Computed values

Mn9Pd10Ge8(10-11) slab in R3m, slab: large by learned potential, on a structure that it relaxed and DFT didn't → adsorption energy of O by a learned potential, on a structure that it relaxed and DFT didn't -0.54 eV
CsNb5W4Si18N36 in P-6, (0001) surface, slab: large by learned potential, on a structure that it relaxed and DFT didn't → adsorption energy of O by a learned potential, on a structure that it relaxed and DFT didn't 1.99 eV
Pt3Ge in Cmcm, (010) surface, slab: large by learned potential, on a structure that it relaxed and DFT didn't → adsorption energy of O by a learned potential, on a structure that it relaxed and DFT didn't 1.79 eV, adsorption energy of OH by a learned potential, on a structure that it relaxed and DFT didn't -0.32 eV, adsorption energy of O less that of OH by a learned potential, on a structure that it relaxed and DFT didn't 2.11 eV
Cd15PdTe15 in Pmn21, (010) surface by learned potential, on a structure that it relaxed and DFT didn't → adsorption energy of O by a learned potential, on a structure that it relaxed and DFT didn't 1.91 eV, adsorption energy of S by a learned potential, on a structure that it relaxed and DFT didn't 0.46 eV, adsorption energy of O less that of S by a learned potential, on a structure that it relaxed and DFT didn't 1.46 eV
BaSr3Te2Se2 in P4/nmm, (001) surface by learned potential, on a structure that it relaxed and DFT didn't → adsorption energy of O by a learned potential, on a structure that it relaxed and DFT didn't 1.76 eV, adsorption energy of S by a learned potential, on a structure that it relaxed and DFT didn't 0.30 eV, adsorption energy of O less that of S by a learned potential, on a structure that it relaxed and DFT didn't 1.45 eV
Mn3Ge(110) slab in P42/n, slab: large by learned potential, on a structure that it relaxed and DFT didn't → adsorption energy of O by a learned potential, on a structure that it relaxed and DFT didn't -0.35 eV
L11 PtAg(0001) slab by learned potential, on a structure that it relaxed and DFT didn't → adsorption energy of O by a learned potential, on a structure that it relaxed and DFT didn't 1.49 eV, adsorption energy of OH by a learned potential, on a structure that it relaxed and DFT didn't 0.77 eV, adsorption energy of O less that of OH by a learned potential, on a structure that it relaxed and DFT didn't 0.73 eV
Ti4NiCd4(100) slab in I4/mmm, slab: large by learned potential, on a structure that it relaxed and DFT didn't → adsorption energy of O by a learned potential, on a structure that it relaxed and DFT didn't -2.75 eV
VPt8 in I4/mmm, (301) surface by learned potential, on a structure that it relaxed and DFT didn't → adsorption energy of O by a learned potential, on a structure that it relaxed and DFT didn't -0.11 eV, adsorption energy of CO by a learned potential, on a structure that it relaxed and DFT didn't -1.55 eV, adsorption energy of O less that of CO by a learned potential, on a structure that it relaxed and DFT didn't 1.44 eV
CaMg3Rh7P6(40-41) slab in R-3m by learned potential, on a structure that it relaxed and DFT didn't → adsorption energy of O by a learned potential, on a structure that it relaxed and DFT didn't -0.32 eV